Simulation summary

1. cubic SrTiO3 (Pm-3m) doped with F on 4.17% of the O sites (2.1×10²¹ cm⁻³), periodically doped with neutral impurities, r2SCAN cell parameters from before doping, excluding SOC: TASK on r2SCAN geometries (remark: not checked against measurements; forms that distort the whole host were lower) zone-folding-corrected Fermi velocity ratio vF(doped)/vF(undoped band) 0.89, unfolded spectral weight at the Fermi level 96 %, F character of the band at the Fermi surface 0.1 %, band weight on replaced host atom (undoped, at FS) 0.1 %
2. Si(001)/SiO2/HfO2 stack, added Al atom (bonded to 1 O at 1.70 Å and 2 Si at 2.38 Å; 0.7 Å into the Si from the Si/SiO2 interface at the channel's upper face) at a Si dangling bond (backed by two Si and one O) with Al in place of the Si (charge 0; 0.7 Å into the Si from the Si/SiO2 interface at the channel's upper face) in a stack: HSE06 (remark: one small model of the interface) IAO partial charge on Al in the ground state 0.72 e
3. the reaction hfac* + HI* → Hhfac* + I* on Cu(111), Hhfac: hexafluoroacetylacetone (enol), hfac: hexafluoroacetylacetonate: optB88-vdW//rev-vdW-DF2 (remark: the same calculation in rev-vdW-DF2 missed its lab check; the path may rise further; only an estimate, as no saddle converged) activation barrier from reactants adsorbed at infinite separation 0.15 eV
4. decomposition of SiH4* to SiH3* + H* over silicon-terminated CoSi2(111) with preadsorbed chlorine (9.9 atoms/nm²), slab area 1.12 × 10⁻¹⁴ cm² per cell: r2SCAN+rVV10//rev-vdW-DF2 (remark: the same calculation in rev-vdW-DF2 missed its lab check on clean surfaces' barriers; the layer has a lower arrangement that the search missed; the surface itself rearranges; the layer rearranges into a higher form than its reference, and a lower one may exist; may include a further rebuilding of the surface) energy of the activated complex relative to the reactant in the gas phase 1.82 eV